Calculated properties

With OFR2, we obtain for Zr5Tl (Cmmm) (+1.6% biaxial strain in the (010) plane) a density of states within about 0.2 eV of the Fermi energy of 1.210 states/eV per atom. Calculations on Co<sub>8</sub>Cr (I4/mmm) (+0.8% axial strain in the [100] direction) with r2SCAN (remark: doubtful) yield a density of states within about 0.2 eV of the Fermi energy of 0.795 states/eV per atom, a spin polarization around the Fermi energy of -41.54 % and a highest spin magnetic moment among all atomic sites of 1.744 μB. Calculations on Zn<sub>3</sub>Au<sub>4</sub>Zr<sub>2</sub> (C2/m) with AM05 yield a density of states within about 0.2 eV of the Fermi energy of 0.438 states/eV per atom. With PBEsol, we obtain for IrNiSi (P4/nmm) (at 1.5 GPa) a density of states within about 0.2 eV of the Fermi energy of 0.775 states/eV per atom. With optPBE-vdW, we obtain for MoRe<sub>2</sub>Te<sub>6</sub> (P-6m2) a density of states within about 0.2 eV of the Fermi energy of 0.687 states/eV per atom. With r2SCAN, we obtain for Ni<sub>4</sub>CoHf (F-43m) (in the HfPtNi<sub>4</sub> lattice) a density of states within about 0.2 eV of the Fermi energy of 0.634 states/eV per atom, a spin polarization around the Fermi energy of -43.96 % and a highest spin magnetic moment among all atomic sites of 1.833 μB. Calculations on Sr<sub>3</sub>C (Cmme) (pressurized to 1 GPa) with r2SCAN+D3(BJ)+SOC yield a density of states within about 0.2 eV of the Fermi energy of 0.984 states/eV per atom. Calculations on Mg2La2Sb2C (I4/mmm) with PBEsol yield a density of states within about 0.2 eV of the Fermi energy of 0.217 states/eV per atom, a Hill-averaged shear modulus G<sub>H</sub> of 37.16 GPa, a modulus of elasticity (Hill average) of 92.42 GPa, a stiffness matrix element C11 of 118.9 GPa, a stiffness matrix element C12 of 58.29 GPa and a stiffness matrix element C13 of 21.56 GPa. With PBEsol, we obtain for WV4 (I4/m) a density of states within about 0.2 eV of the Fermi energy of 1.380 states/eV per atom. Calculations on RuMo<sub>7</sub> (Im-3m) with rMS-RPBEl yield a density of states within about 0.2 eV of the Fermi energy of 0.992 states/eV per atom. Calculations on NiCoFe<sub>2</sub>Pt (P4mm) with PBEsol yield a density of states within about 0.2 eV of the Fermi energy of 0.972 states/eV per atom, a spin polarization around the Fermi energy of -54.41 % and a highest spin magnetic moment among all atomic sites of 2.858 μB. With HSE06, we obtain for Ca2Ir3Sn (R-3m) a density of states within about 0.2 eV of the Fermi energy of 0.484 states/eV per atom. With r2SCAN, we obtain for Mg4Au3Sn (R-3m) (on the lattice of Mg4Au3Ga) a density of states within about 0.2 eV of the Fermi energy of 0.264 states/eV per atom. Calculations on Sc4RuIr (I422) (at 4 GPa) with PBEsol yield a density of states within about 0.2 eV of the Fermi energy of 0.988 states/eV per atom, a Hill-averaged shear modulus G<sub>H</sub> of 34.22 GPa, a modulus of elasticity (Hill average) of 93.94 GPa, a stiffness matrix element C11 of 180.2 GPa, a stiffness matrix element C12 of 112.6 GPa and a stiffness matrix element C13 of 75.69 GPa. Calculations on Al<sub>3</sub>RhZn<sub>2</sub> (R-3m) (pressurized to 10 GPa) with HSEsol yield a density of states within about 0.2 eV of the Fermi energy of 0.212 states/eV per atom. With PBEsol, we obtain for Rb3CrTe4 (I-43m) (-1.5% biaxial strain in the (001) plane) a density of states within about 0.2 eV of the Fermi energy of 0.513 states/eV per atom, a spin polarization around the Fermi energy of 99.79 %, a highest spin magnetic moment among all atomic sites of 1.410 μB, a strain-induced change in total energy of 1.643 meV atom⁻¹ and an avg. in-plane stress (+ = tension) of -0.458 GPa.